Computed values

Crystal, System, Method, Remark, Binding energy per atom against isolated adatoms (positive if bound) [eV], Energy per atom relative to the bulk metal [eV], Binding energy per atom against free atoms (positive if bound) [eV], Energy to split into adsorbed clusters of 4 and 2 atoms [eV], Energy to split into adsorbed clusters of 3 and 3 atoms [eV]
Al_6 cluster on the clean TiN(100) surface, "lowest form found, unreacted with the surface", RPBE, the same calculation in r2SCAN+rVV10 missed its lab check, 0.62, 0.44, 2.72, 0.54, 1.02